At the the Wannier-Mott model (on r2SCAN's masses and permittivity) level, BiInO4 (P2/c, monoclinic) (remark: by the Wannier-Mott model) shows a theoretical binding energy of the exciton that the optical gap counts of 0.03 eV.

At the the Wannier-Mott model (on r2SCAN's masses and permittivity) level, Bi2OSe2 (P4/nmm, tetragonal) (remark: by the Wannier-Mott model) shows a theoretical binding energy of the exciton that the optical gap counts of 0.01 eV.

At the the Wannier-Mott model (on r2SCAN's masses and permittivity) level, LiAlSi (F-43m, cubic) (remark: by the Wannier-Mott model) shows a theoretical binding energy of the exciton that the optical gap counts of 0.01 eV.

At the the Wannier-Mott model (on r2SCAN's masses and permittivity) level, Zn2SnS4 (I-42m, tetragonal) (remark: by the Wannier-Mott model) shows a theoretical binding energy of the exciton that the optical gap counts of 0.07 eV.

According to the Wannier-Mott model (on r2SCAN's masses and permittivity), beta-Zr2N2S (remark: by the Wannier-Mott model) has a theoretical binding energy of the exciton that the optical gap counts of 0.06 eV.

According to the Wannier-Mott model (on r2SCAN's masses and permittivity), ordered Hg0.25Zn0.75O (Pmn2_1, orthorhombic) (remark: by the Wannier-Mott model) has a theoretical binding energy of the exciton that the optical gap counts of 0.01 eV.

According to the Wannier-Mott model (on r2SCAN's masses and permittivity), ordered Sn0.5Ge0.5O2 (I4_1md, tetragonal) (remark: by the Wannier-Mott model) has a theoretical binding energy of the exciton that the optical gap counts of 0.16 eV.